DFT results

r2SCAN+rVV10 run on Rb2Ra5Pd2Te2 [P-3m1] finished: compression modulus = 10 GPa
HSE06 run on Na1 O3 Ru1 [Pnma] finished: calculated Eg^dir = 1.42 eV